Computed values

Task: estimate the SG4 result for Nb6WZn (space group I4/mmm).
Answer: atomic volume 16.9 Å³/atom